The (110) surface of BaSrPdAg (space group F-43m) (13.5 Å film) was studied in DFT (r2SCAN), where its surface energy equals 0.49 J/m².
Within WC, the (110) surface of Mg<sub>2</sub>Zn<sub>3</sub>Al<sub>2</sub> (space group C2/m) (11.1 Å slab) (remark: doubtful: it includes the strain energy of another functional's geometry) is found to have a surface energy of 0.96 J/m².
Within SG4, the (100) surface of ZrNi<sub>2</sub>Al<sub>5</sub> (space group I4/mmm) (8.0 Å slab) (remark: doubtful: it includes the strain energy of another functional's geometry) is found to have a surface energy of 2.03 J/m².
The (100) surface of CaRhGa<sub>3</sub> (space group I4mm) (8.4 Å slab) was studied in optB88-vdW (remark: doubtful: it includes the strain energy of another functional's geometry), where its surface energy equals 0.97 J/m².
Within r2SCAN+D3(BJ)-ATM+SOC, the (001) surface of KICl2 (space group C2/c) (4.3 Å film) is found to have a surface energy of 0.13 J/m².
The (11-20) surface of HfTiN<sub>2</sub> (space group R-3m) (9.3 Å slab) was studied in optB88-vdW (remark: doubtful: it includes the strain energy of another functional's geometry), where its surface energy equals 3.01 J/m².
Within HISS, the (010) surface of Sc5Bi (space group Cmmm) (20.9 Å film) (remark: doubtful: it includes the strain energy of another functional's geometry) is found to have a surface energy of 1.49 J/m².
The (001) surface of B1 KBr (19.7 Å slab) was studied in DFT (PBEsol), where its surface energy equals 0.12 J/m².